Formula & Symmetry & Method & Volumetric mass density [g/cm^3] & Decomposition energy (negative if stable) [meV/atom] & E$_{coh}$ [eV/atom] & DOS at the Fermi level [per eV per atom] \\
\hline
ScCuGe & P$\bar{6}$2m & r²SCAN & 6.23 & -62 & 4.64 & 0.15 \\